| Compound | Space group | Theory | Remark | Bulk modulus [GPa] |
|---|---|---|---|---|
| magnesium tin zinc oxide MgSnZn4O6 | P3 | SevenNet-l3i5 (machine-learned potential) | - | 96 |
| barium vanadium manganese phosphide BaVMnP2 | I-4m2 | rVV10 | doubtful | 60 |
| Ta-Ni-Al compound TaNi4Al5 | P4/mmm | PBEsol | - | 172 |
| TiTa4 | Fmmm | MACE-MPA-0 (machine-learned potential) | - | 165 |